First-principles data

BEEF-vdW run on YTi2Co3 (P4/mmm), (110) surface, 6.3 Å film (remark: doubtful) finished: density of states within about 0.2 eV of the Fermi level = 1.015 states/eV per atom
GGA-PBEsol run on tetragonal ThOsSi3 (100) (I4mm), 8.4 Å film finished: density of states within about 0.2 eV of the Fermi level = 0.534 states/eV per atom
rVV10 run on orthorhombic PdF4 (Cmce), two-dimensional (2D) nanosheet, 2 layers finished: density of states within about 0.2 eV of the Fermi level = 0.737 states/eV per atom
r2SCAN+SOC run on orthorhombic Mo2BC (001) (Cmcm), 9.1 Å film finished: density of states within about 0.2 eV of the Fermi level = 0.485 states/eV per atom
GGA-PBEsol run on tetragonal SrLa2 (110) (I4/mmm), 10.6 Å film finished: density of states within about 0.2 eV of the Fermi level = 1.765 states/eV per atom
r2SCAN+rVV10 run on tetragonal Sc3Co2Pd (110) (P4/mmm), 8.9 Å film finished: density of states within about 0.2 eV of the Fermi level = 0.558 states/eV per atom, spin polarisation near the Fermi level = 3.73 %, largest spin moment on one atom = 1.423 μB
r2SCAN+D3(BJ)-ATM run on MgY2 (Cmcm) finished: density of states within about 0.2 eV of the Fermi level = 1.044 states/eV per atom
r²SCAN run on cubic Mn3Pt (311) (Pm-3m), 4.3 Å film finished: density of states within about 0.2 eV of the Fermi level = 0.538 states/eV per atom, spin polarisation near the Fermi level = -34.91 %, largest spin moment on one atom = 4.358 μB
BEEF-vdW run on tetragonal AgCu5 (110) (P4/mmm), 7.5 Å film (remark: doubtful) finished: density of states within about 0.2 eV of the Fermi level = 0.335 states/eV per atom
LDA run on LiTl2TiCl6 (P-3m1) finished: density of states within about 0.2 eV of the Fermi level = 0.695 states/eV per atom, spin polarisation near the Fermi level = 99.97 %, largest spin moment on one atom = 0.827 μB
HSE run on hexagonal Sc2Fe3Si (10-10) (P63/mmc), 8.5 Å film finished: density of states within about 0.2 eV of the Fermi level = 0.346 states/eV per atom, spin polarisation near the Fermi level = 2.91 %, largest spin moment on one atom = 2.929 μB
r²SCAN run on orthorhombic ZrMoN2 (010) (Pnma), 4.5 Å film finished: density of states within about 0.2 eV of the Fermi level = 0.576 states/eV per atom
HSE run on orthorhombic Ru3Rh2CoAl6 (001) (Immm), 18.8 Å film finished: density of states within about 0.2 eV of the Fermi level = 0.229 states/eV per atom
TASK run on orthorhombic In3AsS2 (001) (Immm), 11.9 Å film finished: density of states within about 0.2 eV of the Fermi level = 0.268 states/eV per atom
GGA-PBEsol run on TiW2Mn, (110)-cut slab, about 9 Å thick, with Zr for the outermost Ti (remark: doubtful) finished: density of states within about 0.2 eV of the Fermi level = 0.968 states/eV per atom, largest spin moment on one atom = 1.482 μB
HSE run on orthorhombic Sc6Ir5Pt (010) (Cmmm), 19.9 Å film finished: density of states within about 0.2 eV of the Fermi level = 0.439 states/eV per atom